{"formula": "α-cristobalite SiO2(101) with 4.9 single silanols per nm²", "case": "reaction O-Mn(C5H5)* + HCOOH → O-Mn(O2CH)* + CpH (co-reactant's ligand exchange; following O-H* + MnCp2 → O-Mn(C5H5)* + CpH; the grafted Mn is bonded to one O and one OH of the surface), 1.63 nm² cell", "xc": "ωB97M-V//r2SCAN+rVV10", "remark": "r2SCAN+rVV10 missed its lab check on barriers; the reference surface isn't in its lowest form; the reference surface relaxed to a lower form; the surface rearranged as it relaxed", "activation energy with respect to the adsorbed reactant [eV]": 0.62, "apparent barrier referenced to separated reactants [eV]": -0.35, "reverse barrier height with respect to the products in their adsorbed state [eV]": 0.84, "energetic span of the reaction path, desorption included (largest rise from any state to a later one) [eV]": 0.70}